Simulation summary

According to LAK on r2SCAN geometries, a Zn atom (bonded to 4 O; 3.92 Å from the defect) at interstitial H (charge -1; as a hydroxyl; nearest metals In at 2.3 Å, In at 2.4 Å, In at 2.4 Å, In at 2.8 Å and In at 2.9 Å) in amorphous oxide with a metal composition of In:Ga:Zn = 3:1:2 (remark: such values missed their lab check; a learned potential made the glass; it may ionize in a larger cell; metals trap two of the electrons, and in HSE06 such forms are almost never as stable as charge +1) has a C_Q(⁶⁷Zn) of -20.3 MHz.
At the rev-vdW-DF2//r2SCAN+rVV10 level, F adatom on clean Cu₂O(111) (coverage 0.81 per nm²) (remark: not checked against measurements; the gap nearly closes, so it's sensitive to the cell and method; distant slab atoms move, so it may depend on the cell's size; the surface is metastable, as it has a lower form) shows an adsorption energy (negative if bound) of -4.06 eV and an E(adsorbate/surface) − E(surface) − ½E(F₂) of -2.88 eV.
According to ωB97X-D3(BJ), gaseous RhF(NH2)⁺ (triplet, cation of: amidofluororhodium) (remark: a ground state's spin is unsure) has a zero-point energy of 0.736 eV, a min. harmonic vib. freq. of 183 cm^-1 and a highest harmonic vibrational frequency of 3565 cm^-1.
According to r2SCAN molecular dynamics, one impact of a neutral 15 eV He atom on bare W(100) (incident along the normal, on a line that passes 1.65 Å from W at the top and 1.80 Å from W at the top, slab at 0 K, depths below the host's highest atom, negative above it) (remark: one trajectory, not a mean) has a distance from the projectile to the nearest atom at 0.5 fs of 3.49 Å, a distance from the projectile to the nearest atom at 2.9 fs of 2.93 Å, a distance from the projectile to the nearest atom at 5.4 fs of 2.42 Å, a distance from the projectile to the nearest atom at 7.9 fs of 2.00 Å, a distance from the projectile to the nearest atom at 10.5 fs of 1.73 Å and a distance from the projectile to the nearest atom at 13.5 fs of 1.44 Å.
At the DFT-r2SCAN level, an O atom (bonded to 3 Ga; 3.26 Å from the defect) at interstitial H (charge -1; as H on metal; nearest metals In at 1.9 Å, In at 1.9 Å, Ga at 2.7 Å, Ga at 2.8 Å and Ga at 3.3 Å) in amorphous In-Ga oxide (In:Ga = 1:2) (remark: such values missed their lab check; a learned potential made the glass; usually not the lowest form at this charge) shows an electric quadrupole coupling constant C_Q of the O-17 nucleus of 6.78 MHz and a quadrupole asymmetry parameter η of 0.71.
At the ωB97M-V/SMD//B3LYP-D4 with 12 explicit outer waters level, the aqueous equilibrium [VO(C2HO4)(OH)(H2O)2]⁺ ⇌ [VO(C2O4)(OH)(H2O)2] + H⁺ (ligand, in any protonation state: oxalate) (remark: this method missed its lab check; the method's mean absolute error on like measurements is 1.6 log units; a species often fell apart among outer waters) shows a pK_a at 25 °C of -5.1 and a standard Gibbs free energy of reaction at 25 °C of -29.3 kJ/mol.
At the DFT (LDA) level, a 5-layer stack of H-MoTe2 in AbA CaC AbA CaC AbA stacking (sites lettered from the bottom, anions in capitals) (remark: not checked against measurements) shows a lattice constant (fixed at the monolayer value) of 3.465 Å, an electrostatic potential jump from the vacuum below to the vacuum above of 0.0 mV and a 2D polarization Pz (+z upward, normal to the layers) of 0.000 pC/m.
At the DFT-PBEsol level, the band of the bend of SiH bonded to three Si (4 modes per cell) at the reacting site before the step GeH3* → GeH* + H2(g) (at two bonded surface atoms (Si-GeH3 and Si-H)) on otherwise hydrogen-covered silicon (110) face (1.3 nm² cell) shows an intensity-weighted centroid of the harmonic frequencies of 593 cm^-1.
At the rev-vdW-DF2 level, an ordered monolayer of the carboxylic acid C9H18O2 (R-COOH → RCOO* + H*, R = octyl, H* on a surface anion) on clean monoclinic WO₃(001) (3.69 molecules per nm², 2 per cell) (remark: protons moved, so the layer isn't quite the equation's product) shows a number of gauche defects in the chains of 0 per cell, an average number of bonds to the surface of 1 per molecule and a mean bond length between adsorbate O and surface W of 2.24 Å.
According to r2SCAN molecular dynamics, the C recoil in cubic SiC in F4̄3m (bonded to 4 Si, 184-atom cell at 0 K, kicked along [0.17 -1 0.01], 48° from pointing at a bonded neighbour, on a line that passes 0.7 Å from the C atom 4.3 Å ahead, one trajectory after a recoil of 20.6 eV) has a time to peak potential energy of 51.4 fs, a PKA displacement at the potential energy maximum of 2.99 Å, a minimum C–C distance reached in the cell of 1.17 Å, a C–Si distance of closest approach in the simulation cell of 1.49 Å and a minimum Si–Si distance reached in the cell of 2.19 Å.
According to LAK on r2SCAN geometries, an O atom (bonded to 4 In; 3.05 Å from the defect) at interstitial H (charge -1; as a hydroxyl; nearest metals In at 2.6 Å, In at 2.6 Å, Zn at 2.7 Å, In at 2.7 Å and In at 2.9 Å) in amorphous indium-zinc oxide (1:1 In:Zn) (remark: such values missed their lab check; a learned potential made the glass; it may ionize in a larger cell; metals trap two of the electrons, and in HSE06 such forms are almost never as stable as charge +1; the sign means little, as η is near 1) has an electric quadrupole coupling constant C_Q of the O-17 nucleus of -1.75 MHz.
According to a collision-limit estimate on r2SCAN-D4//PBE0-D3(BJ), the gas-phase reaction TaF3(OH)2 → TaF3(OH) + OH (remark: not checked against measurements) has an upper-bound log10 k(p→∞) at 200 °C, with k in s⁻¹ of -34.0, an upper-bound log10 k(p→∞) at 300 °C, with k in s⁻¹ of -24.9 and an upper-bound log10 k(p→∞) at 400 °C, with k in s⁻¹ of -18.5.